Computed values

Hg₂SeTe₅Zn₄ (No. 156) by DFT-r2SCAN → heat of formation -0.44 eV per atom
C₃Ti₂Zr (No. 71) by rMS-RPBEl → heat of formation -0.86 eV per atom
AuIrTi₄ (No. 123) by MACE-MPA-0 (machine-learned potential) → heat of formation -0.54 eV per atom
As₃Ca₂Mg₂PSr₂ (No. 8) by DFT-r2SCAN → heat of formation -1.29 eV per atom
FeMnNi₄Pt₄ (No. 10) by r2SCAN+rVV10 (remark: not the ground state) → heat of formation -0.05 eV per atom
S₂SeTeZr₂ (No. 156) by RPA@r2SCAN → heat of formation -1.51 eV per atom
Ba2CuAgO3 (Cm) by r2SCAN+D4 (remark: doubtful: it includes the strain energy of another functional's geometry) → heat of formation -1.75 eV per atom
ThTl2F6 (P-62m) by DFT-PBEsol → heat of formation -3.07 eV per atom
Sn₂Ti (No. 139) by BEEF-vdW (remark: doubtful: it includes the strain energy of another functional's geometry) → heat of formation -0.06 eV per atom
As₆Ga₇Sb (No. 119) by DFT-PBEsol → heat of formation -0.27 eV per atom
In4GaSb3As2 (R3m) by N12 → heat of formation -0.09 eV per atom
Cu₃In₂O₆Sc (No. 12) by DFT (LDA) → heat of formation -1.76 eV per atom
Mn₂O₆Pb (No. 162) by DFT-HSE06 (remark: not the ground state) → heat of formation -1.36 eV per atom
Ca2Pd4SiGeSb2 (Amm2) by DFT-r2SCAN → heat of formation -0.76 eV per atom
AlMg₃Ti₄ (No. 123) by rSCAN → heat of formation 0.10 eV per atom
CaZnTe2 (P-31m) by AM05 → heat of formation -0.79 eV per atom